Computed values

compound, symmetry, method, result
RbU3O9 (rubidium uranium oxide), Cmmm, r²SCAN+U, principal component of the electric field gradient at the rubidium site 2.27 ×10²¹ V/m²; asymmetry parameter η of the Rb EFG tensor 0.10; Rb quadrupolar coupling constant C_Q (absolute value) 7.32 MHz; highest pure quadrupole resonance frequency of rubidium 3.66 MHz
Cs5NbS4Br2, Amm2, r²SCAN+rVV10, density of states effective mass for electrons 2.2 mₑ; electron effective density of states (Nc) at 300 K 8e+19 cm⁻³; energy separation to the next conduction band 0.02 eV; m_h* 4.3 mₑ; hole DOS mass m_dh 10 mₑ; valence band effective density of states N_v at 300 K 8.1e+20 cm⁻³